Compound	Method	Remark	ΔE(hcp − fcc) [eV]
isolated Cu atom adsorbed on Ru(0001) covered by two pseudomorphic Al overlayers	r²SCAN+rVV10	the added element's arrangement is assumed	-0.007